{"formula": "amorphous Al₂O₃ on an amorphous In₃GaZn₂O₈ substrate", "case": "O vacancy (charge +2; 2.1 Å into the amorphous Al2O3 from the interface; nearest its centre are Al at 2.2 Å, O at 2.4 Å and O at 2.5 Å) in a stack", "xc": "PBEsol on HSE06 geometries", "remark": "atoms' shifts narrowly missed their lab check; one small model of the interface; includes a wider rearrangement of the stack; atoms move off their sites", "defect-induced initial-state O 1s CLS of a single atom at 2.8 Å from the centre of the defect [eV]": 0.23, "defect-induced initial-state Al 2p CLS of a single atom at 3.0 Å from the centre of the defect [eV]": 0.57, "initial-state O 1s core-level shift (CLS) in binding energy due to the defect for a single atom at 3.0 Å from its centre (lower in value of 2 inequivalent sites there) [eV]": -0.18, "defect-induced O 1s XPS binding energy shift in the initial-state approximation for the one atom of the higher-valued of 2 types located 3.0 Å from the center of the defect [eV]": -0.09, "defect-induced initial-state Al 2p CLS of a single atom at 3.1 Å from the centre of the defect [eV]": 0.33, "defect-induced initial-state Al 2p CLS of a single atom at 3.2 Å from the centre of the defect [eV]": 1.09}
{"formula": "HfO₂/Si(001)", "case": "Si dangling bond (backed by two Si and one O) with P in place of the Si (charge 0; 0.4 Å into the Si from the interface; nearest its centre are P at 0.0 Å, O at 1.7 Å and Si at 2.3 Å) in a stack", "xc": "PBEsol on HSE06 geometries", "remark": "atoms' shifts narrowly missed their lab check; one small model of the interface", "defect-induced initial-state O 1s CLS of a single atom at 1.7 Å from the centre of the defect [eV]": 0.35, "defect-induced Si 2p core-level binding energy shift (initial-state approximation, mean of 2 atoms at 2.3 Å from the defect centre) [eV]": 0.29, "defect-induced initial-state Si 2p CLS of a single atom at 3.2 Å from the centre of the defect [eV]": 0.07, "defect-induced initial-state O 1s CLS of a single atom at 3.4 Å from the centre of the defect [eV]": -0.01, "defect-induced initial-state O 1s CLS of a single atom at 3.6 Å from the centre of the defect [eV]": 0.00, "defect-induced initial-state Si 2p CLS of a single atom at 3.7 Å from the centre of the defect [eV]": 0.02}